AlN(10-10) with NH$_{2}$ on every surface Al and H on every surface N, one per atom, reaction N-H* + MoO2Cl2 → N-MoO2Cl* + HCl (first ligand exchange), 0.93 nm² surface cell / r²SCAN+rVV10 / new Mo-N bond length in the product 1.93 Å
4H-SiC in P63mc, interstitial Cl / DD-RSH-CAM (remark: a lower state may be missing; a charge may not be stable; this method missed its lab check on levels) / PL FWHM (300 K, hole capture, initial charge -1) 0.43 eV
Si(111)–CH$_{3}$ at 100% coverage of the Si atop sites, band of the umbrella of CH3 bonded to Si (9 modes per cell), cell area 1.2 nm² / rev-vdW-DF2 / intensity-weighted average harmonic wavenumber 1236 cm⁻¹
amorphous 1:1:2 indium-gallium-zinc oxide, Zn atom (with a share of the trapped electrons; neighbours O at 2.00, 2.18 and 2.19 Å; nearest metal In at 2.56 Å; 1.62 Å from the defect) at an O vacancy holding one H (charge -1; as H on metal; the missing O was bonded to 1 In and 2 Zn; nearest metals Zn at 1.6 Å, Zn at 1.9 Å, In at 2.0 Å, Zn at 3.0 Å and Zn at 3.1 Å) / HSE06 ΔSCF on r²SCAN geometries (remark: not checked against measurements; a learned potential made the glass; it may ionize in a larger cell; metals trap two of the electrons, and in HSE06 such forms are almost never as stable as charge +1; without the cell's charged background, about 0.2 eV higher per unit of positive charge) / Zn 2p XPS binding energy shift vs. the mean over Zn atoms in the defect-free film -0.04 eV
zinc blende GaN co-doped with 25% Ca and 25% Si on the cation sites, stress-free, Ga$_{24}$Ca$_{12}$Si$_{12}$N$_{48}$ SQS supercell, one configuration / PBEsol (remark: not checked against measurements) / energy relative to the wurtzite phase 73.4 meV per formula unit
addition RuO$_{4}$(g) + N$_{2}$H$_{4}$(g) → RuO$_{3}$(NH$_{2}$NH)(OH)(g) / PW6B95-D3(BJ)//ωB97X-D3(BJ) (remark: not checked against measurements; a species has a lower, rearranged form) / heat of reaction ΔH at 298 K -8.4 kJ mol⁻¹
Si$_{2}$H$_{6}$(a) → SiH$_{3}$SiH$_{2}$(a) + H(a) on the Mo(110) surface with a preadsorbed fluorine density of 7.1 atoms/nm², surface cell area 1.12 nm² / optB88-vdW//rev-vdW-DF2 (remark: the same calculation in rev-vdW-DF2 missed its lab check on clean surfaces' barriers; the layer rearranges into a higher form than its reference, and a lower one may exist; an adsorbate has partly split; an adsorbed state may be short-lived; it may split as it lands; the barrier may be far too high, as the path may not begin at the reactant's lowest pose) / E$_{TS}$ − E$_{IS}$, with the adsorbed reactant as initial state 0.40 eV
the reaction AlH(N(CH3)3)* → Al(N(CH3)3)* + H* on W(110) / RPBE//rev-vdW-DF2 / E$_{TS}$ − E$_{IS}$, with the adsorbed reactant as initial state 0.12 eV